Zr5Cu3 (P4/mmm) by MS-PBEl => computed band gap 0.00 eV
Ru₈Ga (No. 139) by DFT (PBEsol) => elastic constant C33 482.0 GPa, elastic constant C44 195.2 GPa, Poisson's ratio (Hill average) 0.273, longitudinal speed of sound in a polycrystal 6.505 km/s, transverse speed of sound in a polycrystal 3.635 km/s, elastic Debye temperature 506.0 K
Y3ScGeBiTe2 (Pm) by r²SCAN+SOC => volume 28.1 Å³ per atom
Fe₂Pt (No. 227), FM configuration by DFT (PBEsol) => lattice constant a 6.657 Å, density 13.81 g/cm³, mean distance to the nearest neighbour 2.489 Å